{"formula": "tetragonal (P42/nmc) ZrO2:Y with Y at a cation-site fraction of 6.25% and compensating V_O at an O-site fraction of 1.56%", "case": "clamped to the polar phase's (001) plane at -2% biaxial strain, in its own lowest orientation, one quasi-random Zr30Y2O63 cell", "xc": "PBEsol", "remark": "the same calculation in r2SCAN+rVV10 missed its lab check", "energy relative to the polar Pca21 film [meV per formula unit]": -14.9}
{"formula": "monoclinic (P21/c) ZrO2 with Sr on 3.12% of the cation sites and compensating vacancies on 1.56% of the O sites", "case": "clamped to the polar phase's (001) plane at +1% biaxial strain, in its own lowest orientation, one quasi-random Zr31SrO63 cell", "xc": "HSE06 on r2SCAN+rVV10 geometries", "remark": "not checked against measurements", "energy relative to the polar Pca21 film [meV per formula unit]": -45.3}
{"formula": "polar orthorhombic (Pca21) HfO2", "case": "clamped to the polar phase's (111) plane at +3% biaxial strain, in its own lowest orientation", "xc": "PBEsol", "remark": "not checked against measurements", "energy relative to the polar Pca21 film [meV per formula unit]": 0.0}
{"formula": "monoclinic (P21/c) ZrO2", "case": "clamped to the polar phase's (001) plane at +3% biaxial strain, in its own lowest orientation", "xc": "LDA", "remark": "not checked against measurements", "energy relative to the polar Pca21 film [meV per formula unit]": -107.1}